Calculations on HI adsorbed on Si-terminated tetragonal WSi2(112) with RPBE//rev-vdW-DF2 (remark: the same calculation in rev-vdW-DF2 missed its lab check; some starts fell apart, so it may be short-lived) yield an adsorption energy E<sub>ads</sub> (negative = bound) of 0.03 eV.
With DFT (r2SCAN), we obtain for La<sub>2</sub>PBr<sub>2</sub> in P-3m1 (r2SCAN structure) (remark: without dispersion, so weakly bound layers or chains may lie too far apart) a resistivity–mean free path product for transport along a, constant-λ approximation of 23.1 ×10⁻¹⁶ Ω m², a ρ₀λ product along c (constant mean free path approximation) of 2540 ×10⁻¹⁶ Ω m² and a ratio λ/⟨σ⟩ of mean free path to direction-averaged conductivity (constant λ) of 34.5 ×10⁻¹⁶ Ω m².
With r2SCAN-D4/SMD//B3LYP-D4 with no outer waters, we obtain for the reaction of [Pb(H<sub>2</sub>O)<sub>6</sub>]²⁺ with H<sub>2</sub>PO<sub>4</sub>⁻ in water to give [Pb(H<sub>2</sub>PO<sub>4</sub>)(H<sub>2</sub>O)<sub>4</sub>]⁺ and 2 H<sub>2</sub>O (ligand, in any protonation state: phosphate) (remark: the same calculation in ωB97M-V/SMD missed its lab check; the method's mean absolute error on like measurements is 8.8 log units) a lg K for complex formation at 25 °C of 5.7.
With harmonic transition-state theory on optB88-vdW//rev-vdW-DF2, we obtain for loss of one H atom from adsorbed HCO to the surface, forming CO* and H*, on Si-terminated MoSi<sub>2</sub>(112) in the tetragonal phase (remark: the same calculation in rev-vdW-DF2 missed its lab check on barriers) a log10 k<sub>fwd</sub> (s⁻¹) at 200 °C of 3.7, a log10 k<sub>fwd</sub> (s⁻¹) at 300 °C of 5.6, a log10 k<sub>fwd</sub> (s⁻¹) at 400 °C of 7.0 and a log10 of the reverse rate constant in s⁻¹ at 300 °C, per site at unit coverages of 5.0.